crystal	symmetry	method	rigidity modulus [GPa]	Young's modulus of elasticity [GPa]
hexagonal Ti2IrGa3	P6_3/mmc, no. 194	r2SCAN meta-GGA	64	167
Cs8Au8RuI15Br8	P1	r²SCAN+rVV10	7	18
tetragonal Ag2CuSbS4	I-42m, no. 121	r²SCAN+rVV10	17	46
orthorhombic Mn3SiO4F2	Pnma, no. 62	r²SCAN+U	42	114
monoclinic Ag8Hg3PtGe4Te8S8	C2, no. 5	r2SCAN meta-GGA	15	41
tetragonal ScB4	P4/mbm, no. 127	DFT-LDA	106	268
cubic Pr12Ni6In	Im-3, no. 204	r2SCAN meta-GGA	19	49
Sc2SbP	R-3m	r2SCAN meta-GGA	50	126
tetragonal Y2CuSb4	P-4m2, no. 115	r²SCAN+rVV10	38	97
V3C	C2221	r2SCAN meta-GGA	99	259
orthorhombic YZrNi2	Pmma, no. 51	r2SCAN meta-GGA	25	70
Hf2CS MAX phase	-	r²SCAN+rVV10	136	328
tetragonal MnPt5Ga	P4/mmm, no. 123	r2SCAN meta-GGA	76	201
monoclinic VSe2I2	C2/m, no. 12	r²SCAN+rVV10	12	31
orthorhombic Er3Rh3Ga8	Immm, no. 71	r2SCAN meta-GGA	54	139
orthorhombic ordered Ga0.5Al0.5N	Pna2_1, no. 33	r²SCAN+rVV10	122	306
rhombohedral HgGa4As4S	R3m, no. 160	r2SCAN meta-GGA	40	101
hexagonal Hf3Nb2Al3	P6_3/mcm, no. 193	DFT (PBEsol)	59	154
triclinic OsZn15Sn16As24N8	P1, no. 1	r2SCAN meta-GGA	38	97
orthorhombic Sr3Pd2Bi3	Cmcm, no. 63	r2SCAN meta-GGA	26	67
RbO3	P21	r2SCAN meta-GGA	9	23
tetragonal TaPd5Au2	I4/mmm, no. 139	r2SCAN meta-GGA	57	155
orthorhombic SrCu5Ga7	Imm2, no. 44	r2SCAN meta-GGA	54	136
orthorhombic La3AuO	Pnma, no. 62	r2SCAN meta-GGA	25	66